Calculated properties

r²SCAN+rVV10 predicts that Zr(OtBu)4 adsorbed on hydroxylated α-Al2O3(0001), with 15.3 bridging OH per nm² (associative (non-dissociative) adsorption at 0.73 nm⁻²) has a surface distortion energy of 0.01 eV, an adsorbate deformation energy of 0.03 eV, an interaction energy (E_int) of the distorted fragments, adsorbate and surface of -1.09 eV and a ΔEc,nl on adsorption (nonlocal dispersion term) of -0.80 eV.
r²SCAN+rVV10 gives adsorbed methanol (MeOH) on the bare (110) facet of InP (associative (non-dissociative) adsorption at 0.68 nm⁻²) a surface distortion energy of 0.08 eV, an adsorbate deformation energy of 0.03 eV, an interaction energy (E_int) of the distorted fragments, adsorbate and surface of -1.13 eV, a ΔEc,nl on adsorption (nonlocal dispersion term) of -0.16 eV, a ΔZPE_ads of 0.04 eV and a largest harmonic wavenumber of the adsorbed species of 3486 cm^-1.
r²SCAN+rVV10 predicts that HexSH adsorbed on hydroxylated monoclinic ZrO2(-111), with 4.5 bridging OH per nm² (coverage 0.75 per nm², intact) (remark: at best metastable, as a reacted form is lower in r2SCAN+rVV10) has a surface distortion energy of 0.11 eV, an adsorbate deformation energy of 0.06 eV, an interaction energy (E_int) of the distorted fragments, adsorbate and surface of -1.40 eV and a ΔEc,nl on adsorption (nonlocal dispersion term) of -0.56 eV.
r²SCAN+rVV10 predicts that SnCl4 adsorbed on the hydroxylated anatase TiO2 (001) surface (4.7 terminal OH nm⁻²) (associative (non-dissociative) adsorption at 0.78 nm⁻²) (remark: the real surface's reconstruction is left out) has a surface distortion energy of 0.44 eV, an adsorbate deformation energy of 0.69 eV, an interaction energy (E_int) of the distorted fragments, adsorbate and surface of -1.96 eV, a ΔEc,nl on adsorption (nonlocal dispersion term) of -0.35 eV, a ΔZPE_ads of 0.02 eV and a largest harmonic wavenumber of the adsorbed species of 362 cm^-1.
r²SCAN+rVV10 gives SiH3(NEt2) adsorbed on Ru(0001), with a quarter layer of O in hcp hollows (2×2) (associative (non-dissociative) adsorption at 0.99 nm⁻²) (remark: at best metastable, as a reacted form is lower in r2SCAN+rVV10) a surface distortion energy of 0.04 eV, an adsorbate deformation energy of 0.36 eV, an interaction energy (E_int) of the distorted fragments, adsorbate and surface of -1.90 eV and a ΔEc,nl on adsorption (nonlocal dispersion term) of -0.58 eV.
r²SCAN+rVV10 predicts that octafluorocyclobutane adsorbed on α-cristobalite SiO2(101) with 4.9 Si-CH3 per nm² (coverage 0.61 per nm², intact) has a surface distortion energy of 0.01 eV, an adsorbate deformation energy of 0.00 eV, an interaction energy (E_int) of the distorted fragments, adsorbate and surface of -0.34 eV and a ΔEc,nl on adsorption (nonlocal dispersion term) of -0.26 eV.
r²SCAN+rVV10 predicts that dicobalt hexacarbonyl tert-butylacetylene adsorbed on bare CoSi2(111), ending in a Si-Co-Si trilayer (coverage 0.91 per nm², intact) has a surface distortion energy of 0.01 eV, an adsorbate deformation energy of 0.01 eV, an interaction energy (E_int) of the distorted fragments, adsorbate and surface of -0.91 eV and a ΔEc,nl on adsorption (nonlocal dispersion term) of -0.75 eV.
r²SCAN+rVV10 predicts that Cl adatom on clean Pt(111) (areal density of adsorbates: 0.94 nm⁻²) (remark: the program warned about an electronic state) has a surface distortion energy of 0.29 eV, an interaction energy (E_int) of the distorted fragments, adsorbate and surface of -3.29 eV, a ΔEc,nl on adsorption (nonlocal dispersion term) of -0.22 eV, a ΔZPE_ads of 0.03 eV and a largest harmonic wavenumber of the adsorbed species of 233 cm^-1.